Calculated properties

| crystal | space group | case | method | remark | mean electron effective mass [electron masses] |
|---|---|---|---|---|---|
| Mg2Al2Se3Te2 | P-3m1 | - | GAM | - | 0.32 |
| HgVO3 | P-1 | - | LDA | doubtful | 1.46 |
| ordered In0.2Ga0.8As | Cm | - | PBEsol | doubtful: the gap is so narrow that the bands may be inverted | 0.02 |
| Mg4WTe3O16 | C2 | - | r2SCAN | - | 0.57 |
| NiCl2 | P63mc | - | TASK | doubtful | 1.84 |
| Po2Bi2S | R-3m | two-dimensional (2D) nanosheet, 2 layers | SG4 | - | 0.04 |
| WMoSeTe3 | Pmn21 | two-dimensional (2D) nanosheet, 1 layer | rVV10 | - | 0.49 |
| MnSn2O2Cl2 | C2/m | - | HSEsol | not the ground state | 0.41 |
| Tl3AgH4 | Imm2 | - | LAK | - | 0.34 |
| Rb2PdO2 | Cmc21 | - | r²SCAN+D3(BJ) | - | 2.27 |
| AgHS | Aem2 | - | HISS | - | 0.57 |
| Ga2AlAs3 | Cc | - | PBEsol | - | 0.06 |
| BaSr2O3 | Immm | - | r²SCAN+D4 | doubtful | 0.51 |
| Pb4CdTe2S3 | Immm | - | r2SCAN | - | 0.20 |
| In4GaAs4Sb | I-4m2 | - | HSE06 | doubtful: the gap is so narrow that the bands may be inverted | 0.02 |
| Cs3RbPd2H8 | P-4 | - | HSE06 | - | 1.08 |
| ordered InSe0.75S0.25 | Pm | two-dimensional (2D) nanosheet, 2 layers | r²SCAN+D3(BJ) | - | 0.19 |
| SrCaY4O8 | F-43m | - | OFR2 | - | 0.45 |
| CuI | P-3m1 | two-dimensional (2D) nanosheet, 1 layer | rVV10 | - | 0.32 |
| AgCNTe | Pnnm | - | r2SCAN | - | 0.51 |
| Sr6Al3GaAs8 | P1 | - | PBEsol | - | 0.29 |
| Ba2SrMgSi2 | Pmc21 | - | LAK | - | 0.33 |
| Cs2CaICl3 | Immm | - | WC | - | 0.40 |
| Y2Se2Te | Immm | - | WC | - | 0.38 |